compound  case  method  remark  closest bonding distance of adsorbate I to surface Cu [Å]  largest-magnitude change in I-In bond length on adsorption (signed) [Å]
InI<sub>3</sub> adsorbed on the clean Cu(111) surface  undissociated, 1.14 molecules/nm²  r2SCAN+rVV10  partly dissociated, with a bond stretched by over 18%; at best metastable, as a reacted form is lower in r2SCAN+rVV10  2.73  0.512